According to r²SCAN+rVV10, GdCCl [C2/m] has a calculated band gap of 0.0 eV.

At the r²SCAN+rVV10 level, Rb2Ce2PuS6 [C2/m] shows a states at the Fermi level per eV per atom of its element (Ce 5d) of 0.009, a states at the Fermi level per eV per atom of its element (Ce 4f) of 5.12, a states at the Fermi level per eV per atom of its element (Pu 6d) of 0.011, a states at the Fermi level per eV per atom of its element (Pu 5f) of 2.64 and a states at the Fermi level per eV per atom of its element (S 3p) of 0.011.

At the r²SCAN level, Ir2MgSc2 [Immm, #71] shows an absorption of a small sphere in water (400 to 700 nm) of 14 μm²/μm³ and an absorption of a small sphere in water (700 to 1350 nm) of 6.2 μm²/μm³.

At the r²SCAN level, AuAgScCa [F-43m, #216] shows a permittivity at 633 nm (ε1) of -5.5 and a permittivity at 633 nm (ε2) of 7.8.

At the r²SCAN+rVV10 level, SnLa4AsTe2 [P2/m, #10] shows a plasma frequency of 3.06 eV, a rms Fermi velocity of 6.25 ×10⁵ m/s, a resistivity times mean free path of 32.9 ×10⁻¹⁶ Ω m², a lowest plasma frequency of 2.98 eV, a highest plasma frequency of 3.10 eV and a resistivity times mean free path along best axis of 32.0 ×10⁻¹⁶ Ω m².

According to r²SCAN, MgCa6Sr2 [C2/m, #12] has a field gradient Vzz (Sr) of -2.08 ×10²¹ V/m², a field gradient's asymmetry (Sr) of 0.57, a quadrupole coupling size (Sr) of 15.3 MHz, a highest NQR line (Sr) of 2.49 MHz, a field gradient Vzz (Mg) of -0.46 ×10²¹ V/m² and a field gradient's asymmetry (Mg) of 0.74.

According to r²SCAN, Sr2MgRh4Bi3 [P-4m2] has a states at Fermi level with spin-orbit coupling of 0.60 per eV per atom.

According to HSE06, La4NiO8 [Cmmm] has a calculated least direct gap of 2.23 eV and a calculated band gap with spin-orbit coupling of 2.18 eV.

According to r²SCAN, AlRuMnTa [P4mm, #99] has a sizes of spin moments (with spin-orbit coupling, Mn) of 2.69 μB and a sizes of spin moments (with spin-orbit coupling, Ru) of 0.16 μB.

At the r²SCAN level, Ag17Ca2 [R-3m, #166] shows a unscreened plasma energy of free electrons of 5.93 eV, a least unscreened plasma energy over polarisations of 5.62 eV, a lowest plasmon of 3.40 eV, a width of clear window above plasmon of 0.00 eV, a plasmonic quality −ε1/ε2 at 633 nm of 4.3 and a sunlight absorbed by an opaque piece of 13 %.

At the r²SCAN level, InIr2Sc6 [Immm, #71] shows a calculated band gap with spin-orbit coupling of 0.00 eV.

At the r²SCAN level, PbTlCs [Cm, #8] shows an interband ε2 (0.5 eV) of 0.18, an interband ε2 (0.75 eV) of 1.7, an interband ε2 (1 eV) of 6.9, an interband ε2 (1.25 eV) of 7.8, an interband ε2 (1.5 eV) of 7.3 and an interband ε2 (2 eV) of 11.

At the HSE06 level, Cs2Cr2UO15N2 [P-1, #2] shows a calculated band gap of 4.0 eV.

According to r²SCAN, orthorhombic SnAg3 has a mean Bader charge (Ag) of -0.08 e and a mean Bader charge (Sn) of 0.25 e.

At the r²SCAN level, CoAgZn2 [P4/mmm] shows a mean Bader basin volume (Co) of 12.6 Å³, a mean Bader basin volume (Ag) of 17.4 Å³ and a mean Bader basin volume (Zn) of 12.4 Å³.

According to r²SCAN, Ag2Mg5 [C2/c, #15] has a resistivity times mean free path along worst axis of 15.3 ×10⁻¹⁶ Ω m².